At the PET-OMAD-S (machine-learned potential) level, BaPbO3 (Imma) shows a lowest zone-center optical phonon frequency (negative if imaginary) of 59.07 cm⁻¹.